Calculated properties

harmonic transition-state theory on optB88-vdW//rev-vdW-DF2 gives the reaction Ni(iPr-dad)* → Ni(CH3CH(CH3)NCHCHNC(CH3)CH3)* + H* on Ni(111) (iPr-dad: 1,4-diisopropyl-1,4-diazabutadiene) (remark: the same calculation in rev-vdW-DF2 missed its lab check on barriers) a log10(k_f/s⁻¹) at 200 °C of 7.8, a log10(k_f/s⁻¹) at 300 °C of 8.8, a log10(k_f/s⁻¹) at 400 °C of 9.4 and a log10 k_b (s⁻¹ per site, unit coverages) at 300 °C of 7.5.

GGA-PBEsol gives Pt_3 on clean Ge(100)-p(2×2) with buckled dimers (lowest form found, including any reaction with the surface) (remark: the same calculation in r2SCAN+rVV10 missed its lab check; an atom lies within the surface; it reacts with the surface, and a lower structure may well be missing) an energy per atom to break the cluster up completely into isolated adatoms on the surface of 0.57 eV and a formation energy per atom with respect to bulk metal of 0.05 eV.

r2SCAN+rVV10 predicts that (Al, Cl)-codoped TiO2 in the α-PbO2 structure (1 Al_Ti + 1 Cl_O in 16 f.u.) (lowest arrangement found, stress-free) (remark: this method missed its lab check; the rutile cell can't hold a distortion that may lower it; these methods wrongly put other TiO2 phases below rutile; the α-PbO2-type cell's phonons weren't tested) has an energy with the rutile phase taken as zero of -2.4 meV per formula unit.

ωB97M-V//ωB97X-D3(BJ) predicts that the gas-phase dissociation MoCl3(OtBu)⁻ → MoCl3 + OtBu⁻ (remark: not checked against measurements) has a ΔE of dissociation at 0 K of 4.01 eV.

RPBE//rev-vdW-DF2 gives the reaction Al(CH3CH(CH2)CH3)* → Al* + CH3CH(CH2)CH3* on Al-terminated γ-TiAl(110) an activation barrier relative to the adsorbed reactant of 1.33 eV.

r2SCAN+rVV10//rev-vdW-DF2 gives CH2C(C)CH(a) → CH2CC(a) + CH(a) on Ru(0001) precovered with 3.9 × 10¹⁴ CN/cm² (1.02 nm² cell) (remark: the same calculation in rev-vdW-DF2 missed its lab check on clean surfaces' barriers; the layer rearranges into a higher form than its reference, and a lower one may exist) a reverse activation barrier from the separately adsorbed products of 1.22 eV.

r2SCAN+rVV10//rev-vdW-DF2 gives N(CH3)3 transfer from adsorbed Al(N(CH3)3) to the Rh(111) surface leaving a bare Al adatom (remark: this method puts whole depositions too far uphill; the slab's lower magnetic state isn't used) a reaction energy with each species adsorbed separately of 0.28 eV.

RPBE//rev-vdW-DF2 predicts that adsorbed AlClF2 on Al/Ir-terminated IrAl(110) (remark: the same calculation in rev-vdW-DF2 missed its lab check on binding energies) has an adsorption free energy in the harmonic approximation at 200 °C and 10 Pa of -0.13 eV, an adsorption free energy in the harmonic approximation at 300 °C and 10 Pa of 0.14 eV and an adsorption free energy in the harmonic approximation at 400 °C and 10 Pa of 0.40 eV.

r2SCAN + dilute-defect thermodynamics gives the scandium self-interstitial in scandium monosilicide (ScSi) (Cmcm) (in an open site, not as a dumbbell, lowest such form found) (remark: not checked against measurements) an effective formation energy at 300 °C in the stoichiometric crystal of 5.76 eV, an effective formation energy at 300 °C with 0.2 at.% excess Sc of 3.65 eV and an effective formation energy at 300 °C with 0.2 at.% excess Si of 7.25 eV.

RPBE ΔSCF on r2SCAN+rVV10 geometries predicts that a surface Ir atom (bonded to 9 Ir, and to O of the adsorbate; 1.2 Å below the adsorbate-free surface's top heavy atom) beside intact adsorbed O2 on Ir(111)-(2×2) with 0.25 ML of O in fcc sites (coverage 0.98 per nm²) has an Ir 4f7/2 core-level binding energy relative to E_F (calibrated against one experimental peak) of 60.60 eV and an Ir 4f7/2 relative binding energy (substrate line set to zero) of -0.21 eV.

PBEsol ΔSCF on r2SCAN+rVV10 geometries predicts that a Br atom (bonded to Zr, and to Cu of the surface; one of 2 alike) of intact adsorbed ZrBr4 on bare Cu(111) (coverage 1.14 per nm²) (remark: not checked against measurements) has a chemical shift of the bromine 3d5/2 binding energy relative to bromine bonded to zirconium in ZrBr4 vapour, corrected by adding the work function of the adsorbate-free surface of -2.20 eV.

RPBE//rev-vdW-DF2 gives the reaction of gaseous MoBr4 with 8 SiH2Cl2(g) to give solid MoSi2, 4 SiCl4(g), 2 SiBr2(g) and 8 H2(g) (remark: this method missed its lab check, putting depositions too far uphill) a ΔE_elec of reaction of -0.23 eV, a Gibbs reaction energy at 200 °C, all gases at 1 bar each of -2.57 eV, a Gibbs reaction energy at 300 °C, all gases at 1 bar each of -2.97 eV and a Gibbs reaction energy at 400 °C, all gases at 1 bar each of -3.39 eV.

PBE0-D3(BJ)/SMD//B3LYP-D4 with no outer waters predicts that the complexation reaction [MoF4(H2O)2] + F⁻ ⇌ [MoF5(H2O)]⁻ + H2O in aqueous solution (remark: the same calculation in ωB97M-V/SMD missed its lab check; the method's mean absolute error on like measurements is 8.8 log units; a structure keeps a stray imaginary mode) has a log10 of the association constant at 25 °C of 18.7.

HISS gives the +2 charge state of the peroxide created when holes self-trap in amorphous 1:4:1 In-Ga-Zn oxide (on atoms within a few Å of an O site at the top of the valence band, originally bonded to Ga at 1.82 Å, Zn at 2.00 Å, In at 2.12 Å) (remark: a learned potential made the glass; not checked against measurements, and a related check on crystals missed; a single hole may be bound too weakly; one site in one model) a correlation energy U including structural relaxation of -0.20 eV.

r2SCAN-D4//PBE0-D3(BJ) predicts that the gas-phase reaction PH2Me → PH + CH4 (remark: not checked against measurements) has a ΔH_rxn at 298 K of 176.2 kJ/mol.

scalar-relativistic r2SCAN predicts that the isolated neutral Ir–Hg diatomic system (lowest electronic state found, spin-unrestricted) (remark: spin-contaminated, so the true ground state's may differ) has a twice the total spin projection (2S_z) at 0.45 Å of 1 and a twice the total spin projection (2S_z) at 1.2 Å of 1.

r2SCAN+rVV10 gives a C atom (in C6H17HfN2O; bonded to 2 H, N and C; one of 2 alike) of the adsorbed product of the step O-Hf(NEtMe)3* + H2O → O-Hf(NEtMe)2(OH)* + HNEtMe (earlier: Hf(NEtMe)4 binds at O-H and loses NEtMe as HNEtMe) on hydroxylated monoclinic HfO2(001), with 7.6 bridging OH per nm² (coverage 0.95 per nm²) (remark: the product may have lower forms) a distance from C to its nearest bonded H neighbour of 1.09 Å, a maximum bond distance r_max(C–H) of 1.10 Å, a length of the C–N bond of 1.45 Å, a C–C bond length of 1.53 Å and a z − z(top heavy atom of the adsorbate-free surface) of 2.8 Å.

transition-state theory on rev-vdW-DF2//r2SCAN+rVV10 gives the reaction O-Zr(C5H5)(NMe2)2* + O3 → O-Zr(NMe2)2(C5H5O3)* (oxidant's insertion; following O-H* + ZrCp(NMe2)3 → O-Zr(C5H5)(NMe2)2* + HNMe2; the grafted Zr is bonded to one O of the surface) on α-cristobalite SiO2(101) surface with a single-silanol density of 4.9 nm⁻² (1.63 nm² cell) (remark: not checked against measurements; an electron probably moves on adsorption; one determinant describes ozone poorly; the surface has already gained unpaired spins) a log k (base 10, s⁻¹) referenced to the adsorbed state, T = 100 °C of 5.0, a log k (base 10, s⁻¹) referenced to the adsorbed state, T = 200 °C of 6.4, a log k (base 10, s⁻¹) referenced to the adsorbed state, T = 300 °C of 7.3 and a log k (base 10, s⁻¹) referenced to the adsorbed state, T = 400 °C of 7.9.

r2SCAN on r2SCAN+rVV10 geometries gives an N atom (bonded to H, and to 2 Al and Ni of the surface) of intact adsorbed NH on clean NiAl(110) slab (coverage 1.08 per nm²) a Bader effective charge of nitrogen in the ground state of -1.80 e, a N Bader charge (core-hole state, incl. hole charge) of -1.54 e and an extra electrons in the adsorbate's Bader volumes with the core hole relative to the ground state (overestimate of charge transfer) of 0.53.

ωB97M-V/SMD//B3LYP-D4 gives Si-N bond breaking by aqueous NH4⁺/HF2⁻ etchant in the Si nitride model cluster SiF3-N(SiH3)2 (3 further explicit waters, etchant at 1 mol/L, its parts already together, associative path) (remark: this method missed its lab check) a ΔG_RC relative to isolated reactants (T = 25 °C) of 28.6 kJ/mol, a G_rel of the 1st intermediate (adduct, T = 25 °C, referenced to separated reactants) of -22.0 kJ/mol, a Gibbs free energy of TS2 (Si–F bond formation with H transfer) relative to the separated reactants at 25 °C of 5.5 kJ/mol, a second-intermediate free energy referenced to the free reactants (adduct, 25 °C) of -8.2 kJ/mol, a TS3 Gibbs energy vs. free reactants (2 H transfers, 25 °C) of -3.6 kJ/mol and a ΔG(INT3, adduct) vs. separated reactants at 25 °C of -63.0 kJ/mol.

rev-vdW-DF2 predicts that Mn/1H-TaS2 monolayer with one upper-face S monovacancy (one Mn atom, no substrate) (where it lands from above, in a periodic sheet of 47 atoms) has an E_vac − E_F on the atom's side of 5.67 eV.

r²SCAN gives an O atom (bonded to 1 In and 2 Ga; 3.08 Å from the defect) at an O vacancy holding one H (charge +1; as H on metal; the missing O was bonded to 1 In, 2 Ga and 1 Zn; nearest metals Zn at 1.9 Å, In at 2.0 Å, Ga at 2.4 Å, Ga at 2.9 Å and Ga at 3.2 Å) in amorphous indium gallium zinc oxide with an atomic ratio of In:Ga:Zn = 1:2:1 (remark: such values missed their lab check; a learned potential made the glass; includes a lasting rearrangement of the glass) a ¹⁷O quadrupole coupling C_Q (eQV_zz/h) of 5.65 MHz and an asymmetry η_Q of the quadrupole coupling tensor of 0.19.

HSE06 + one-dimensional multiphonon theory gives gallium-site technetium in indium gallium zinc oxide (InGaZnO4) (P2/m) (with its cations ordered, net spin 3 μB at charge +1 and 4 μB at charge 0) (remark: other routes probably dominate; such values missed their lab check badly, and real capture can be far faster) a direct nonradiative multiphonon hole capture cross section at T = 150 K, initial charge state 0 of 9.1e-24 cm², a direct nonradiative multiphonon hole capture cross section at T = 450 K, initial charge state 0 of 6.5e-22 cm², a direct multiphonon hole capture coefficient at 300 K for the defect in charge state 0 of 7.4e-16 cm³/s and an apparent activation energy E_σ for hole capture at charge 0, from the cross-section near 300 K of 0.12 eV.

ωB97X-D3(BJ) predicts that the reactant complex of the gas-phase reaction Zr(N(CH3)2)4 + Si(NH2)4 → Zr(NHSi(NH2)3)(N(CH3)2)3 + HN(CH3)2 (singlet; second reactant: a molecular model of an amino group; surface modeled: silicon nitride) has an interatomic distance R(Zr-N) for the bond cleaved during the reaction of 2.34 Å, a Mayer bond order of the Zr–N bond broken in the reaction of 0.40, an interatomic distance R(H-N) for the bond cleaved during the reaction of 1.01 Å, a Mayer bond order of the H–N bond broken in the reaction of 0.92, a r_Zr–N (bond formed during the reaction) of 2.43 Å and a Zr-N Mayer bond order (bond formed by the reaction) of 0.38.

CCSD(T)//ωB97X-D3(BJ) predicts that the gas-phase dissociative ionization e⁻ + BEtCl → BEt + Cl⁺ + 2 e⁻ (remark: not checked against measurements) has a thermochemical threshold at 0 K of 16.89 eV.

GGA-PBEsol predicts that Pt_2 cluster on the clean AlN(10-10) surface (lowest form found, unreacted with the surface) (remark: the same calculation in r2SCAN+rVV10 missed its lab check) has an energy per atom to break the cluster up completely into isolated adatoms on the surface of 0.27 eV, an E_(N−1) + E_1 − E_N (adsorbed clusters and isolated adatom) of 0.55 eV and a formation energy per atom with respect to bulk metal of 1.67 eV.

HSE gives a vacancy of Ga next to interstitial H in beta-Ga2O3 (C2/m) (charge -1, spin 1/2, on the Ga site with 4 O at a mean 1.84 Å, about Cs symmetry, nucleus: H with 1 O at 0.97 Å, part of the defect, 6.45 Å from the atom with the most spin) a ¹H isotropic hyperfine coupling constant of 0.01 MHz, an electron–nuclear dipolar coupling A_dip of ¹H (A∥ = A_iso + 2A_dip) of 0.32 MHz and a net unpaired spin inside the atomic Voronoi polyhedron of 0.000 electrons.

rev-vdW-DF2 gives SiF3I/PtSi(011), Si-terminated, axes b < a < c an intra-adsorbate F–Si bond length of 1.58 Å and an intra-adsorbate Si–I bond length of 2.40 Å.

HSE06 on r2SCAN geometries gives an In atom (bonded to 4 O at 2.01 to 2.10 Å) in amorphous indium gallium zinc oxide with an atomic ratio of In:Ga:Zn = 2:2:1 (defect-free, quenched sample 2) (remark: such values missed their lab check, which had only other elements; a learned potential made the glass) a ¹¹⁵In NMR quadrupolar coupling parameter C_Q of 253 MHz.

r2SCAN+rVV10 predicts that a shorted capacitor of polar (Pca21) HfO2 (111) between Ru(0001) electrodes (4 cation planes thick, hcp Ru strained to fit the film, abrupt single-domain model, polarization counted from cubic fluorite, planes counted from the interface that the polarization points away from) (remark: not checked against measurements) has a layer-resolved density of states at E_F for cation layer 1 of 0.11 per eV per cation, a layer-resolved density of states at E_F for cation layer 2 of 0.0056 per eV per cation, a layer-resolved density of states at E_F for cation layer 3 of 0.0067 per eV per cation and a layer-resolved density of states at E_F for cation layer 4 of 0.13 per eV per cation.

optB88-vdW//r2SCAN+rVV10 gives the reaction N-H* + GeCl4 → N-GeCl3* + HCl on a-Si3N4 surface bearing 4.3 NH2 groups and 4.3 NH groups per nm² (1.16 nm² cell) (remark: r2SCAN+rVV10 missed its lab check on barriers; its edge-sharing tetrahedra may be unusually reactive; one patch of a glass that a learned potential made; the slab has a lower form) a transition-state energy referenced to the reactants at infinite separation of -0.45 eV.

PBE0-D3(BJ)//ωB97X-D3(BJ) gives the gas-phase dissociation AsH(iPr) → As(iPr) + H (remark: not checked against measurements) a dissociation energy at 0 K of 2.85 eV.